Calculated properties

Formula; Space group; Case; Method; Remark; Result
Ti₄NiAg; No. 65; lattice parameters set to Ti₄PdAg values; HISS+SOC; -; mean density of states in a window of roughly ±0.2 eV centred on EF 0.385 states/eV per atom
Ca₄Bi₆O₁₃; No. 38; -; PBEsol; without LO-TO splitting; highest Γ-point phonon frequency 627 1/cm